compound & system & method & remark & result & experiment \\
\hline
spinel Er₂CdS₄ & on the r2SCAN structure & HSE06 hybrid DFT & 4f levels left out & theoretical E_gap 2.10 eV & optical gap 1.8 eV (spinel, approximate, optical absorption) \\
half-Heusler LuPtBi & - & revPBE+D3 & - & E_f -0.92 eV per atom & - \\